Computed values

According to PBEsol, H substituting for O in UO2 (Fm-3m) (1 in 16) has a total spin magnetic moment of the cell of 17 μ_B and a largest on-site spin moment of 1.688 μ_B. At the rVV10 level, a Nb_Si center in orthorhombic CuSiO3 (Pmma) (dopant: Nb, 25%) (remark: not the ground state) shows a total spin magnetic moment of the cell of 3 μ_B and a largest on-site spin moment of 0.514 μ_B.